DFT results

| Crystal | Space group | System | Functional | Remark | Result |
|---|---|---|---|---|---|
| scandium yttrium gallium nitride Sc3Y2Ga2N7 | R3m | -2.4% biaxial strain parallel to (0001) | DFT (r2SCAN) | - | direction-averaged hole mass mh (harmonic mean) 0.590 m_0; total energy per atom referenced to zero strain 20.68 meV per atom; mean in-plane normal stress in the tension-positive convention -11.96 GPa |
| rubidium mercury thallium chloride RbHgTlCl6 | P312 | - | BLYP | doubtful | direction-averaged hole mass mh (harmonic mean) 4.395 m_0 |
| barium zinc oxide Ba4ZnO5 | I4 | - | DFT (PBEsol) | - | direction-averaged hole mass mh (harmonic mean) 1.486 m_0 |
| K4CdZnSn2 intermetallic | Cm | - | DFT (r2SCAN) | doubtful: the gap is so narrow that the bands may be inverted | direction-averaged hole mass mh (harmonic mean) 0.727 m_0 |